Calculated properties

Crystal, Symmetry, System, Theory, Remark, Result, experiment
Pb₂HfTiO₆, P4mm, -, DFT-PBEsol, -, unit cell dimension a 5.630 angstrom; lattice parameter c 4.188 angstrom; density 9.216 g cm⁻³; mean NN distance 2.044 angstrom; mean separation ⟨d⟩ between hafnium and its 6 closest neighbors 2.075 angstrom, -
Ca₃GeS, Pnma, "N_S defect, N doping level: 12.5%", hybrid DFT (HSE06), -, computed largest spacing between adjacent energy levels near the Fermi level 0.860 eV; largest local spin magnetic moment μ_spin 0.102 Bohr magnetons, -
MgZn₃Se₄, Pm3̄m, -, optB88-vdW, doubtful, electronic DOS in a window of about ±0.4 eV centered on the Fermi energy 0.196 states/eV per atom, -
In₃Al₂P₄As, R3m, "(112̄0) facet, film thickness 4.0 Å", DFT (LDA), -, computed band gap 1.80 eV, -
Pt₂Cd₃InZn₂, I4mm, -, PET-MAD-S 1.6 (machine-learned potential), -, shear modulus (VRH average) 21.64 GPa; Young's modulus (Voigt–Reuss–Hill average) 60.58 GPa; ω_max(Γ) of the simulation cell 201.2 cm⁻¹; mixing enthalpy with respect to P4/mmm PtCd₂Zn and P4/mmm PtIn₂Zn -18.57 meV per atom; polycrystalline Poisson's ratio ν (Hill average) 0.400; aggregate compressional wave velocity VP 3.362 km s⁻¹, -
RbFe₂As₂, I4/mmm, "(101) facet, film thickness 3.6 Å", DFT-PBEsol, -, mean NN distance 2.538 angstrom; extent of the slab's atomic coordinates along the surface normal 2.689 angstrom; shortest interatomic contact 2.304 angstrom, -
B-Nb2O5, C2/c, "N substituting for O (next to 1 Nb), 1 in 20", DFT-PBE, -, unit cell dimension a 12.88 angstrom; cell length b 4.963 angstrom; lattice parameter c 5.672 angstrom; mean nearest-neighbor distance dNN of the dopant site 1.909 angstrom; relative change in volume per atom 0.938 %, -
AgRu, P6̄m2, -, DFT-PBE, -, heat of formation 0.59 eV/atom, -
CrB-type NiB, -, -, DFT (LDA), -, computed band gap 0.00 eV, "band gap 0 eV (metallic, no gap)"
rhombohedral NaNbO₃, R3c, "(112̄0) facet, film thickness 11.0 Å", HSE06@PBE, -, EA 3.25 eV, -
rock-salt BaS, Fm-3m, -, DFT-PBEsol, -, unit cell dimension a 6.362 angstrom; density 4.369 g cm⁻³; mean NN distance 3.181 angstrom; shortest interatomic contact 3.181 angstrom, "a = 6.37 Å (face-centered cubic), density 4.25 g/cm³ (given as specific gravity)"
wurtzite AlAs, -, "(101̄0) facet, film thickness 6.9 Å", HSE03, -, computed smallest valence-to-conduction band gap at the same k-point 2.232 eV, "bulk AlAs (zincblende, F-43m): smallest direct gap 3.1 eV (low temperature)"
BaPbNb₂O₆, Fm3̄m, "neutral Hᵢ defect, 30-site supercell, all Δμ = 0 relative to the elemental phases", DFT-PBEsol, -, energy of formation 1.06 eV, -
InGa₅As₆, P31m, "neutral In_Ga defect (site 2 of 2), 36 atoms per supercell", HSE06@PBE, -, computed largest spacing between adjacent energy levels near the Fermi level 0.922 eV; computed energy of the lowest unoccupied state relative to the highest occupied state 0.922 eV, -
CoPd, C2/m, "(100) surface, 8.7 Å film", DFT-PBE, -, mean NN distance 2.496 angstrom; extent of the slab's atomic coordinates along the surface normal 6.653 angstrom; shortest interatomic contact 2.400 angstrom, -
Li₃AgMg₂C₄O₁₂, P1, -, DFT-PBEsol, doubtful, directionally averaged hole effective mass (harmonic mean) 7.394 mₑ, -
Pt₃SSe₅, R3, "two-dimensional (2D) nanosheet, layer count 1", PBE+D3(BJ), -, mean NN distance 2.466 angstrom; geometric thickness (center to center of the outermost atoms) 2.676 angstrom; unit cell dimension a 6.366 angstrom, -
rutile TiO₂, -, "neutral V_Ti defect, 24 atoms per supercell", DFT-PBEsol, -, "avg. 1NN radial relaxation around the defect (+ outward, − inward) 0.163 angstrom; largest displacement magnitude among host-lattice atoms 0.450 angstrom", -
Fe₂CoNi, Cm, "(010) facet, film thickness 3.8 Å", DFT (LDA), doubtful: it includes the strain energy of another functional's geometry, surface energy per unit area 3.18 J m⁻², -
TiIrO4, Cmmm, "(010) surface, 6.5 Å film", DFT-PBE, -, mean NN distance 1.921 angstrom; extent of the slab's atomic coordinates along the surface normal 5.987 angstrom; shortest interatomic contact 1.819 angstrom, -
Li₂AgIn, F4̄3m, "neutral V_Ag defect, 32-site supercell, all Δμ = 0 relative to the elemental phases", rev-vdW-DF2, doubtful: it includes the strain energy of another functional's geometry, energy of formation 1.13 eV, -
ScInO₃, R3c, "(112̄0) facet, film thickness 10.8 Å", HSEsol, -, EA 4.20 eV, -
Al₄GeO₈, C2/m, "(001) facet, film thickness 15.1 Å", DFT-PBEsol, -, ionisation energy 6.66 eV, -
wurtzite HgSe, -, "(112̄0) facet, film thickness 8.7 Å", hybrid DFT (HSE06), -, EA 4.48 eV, -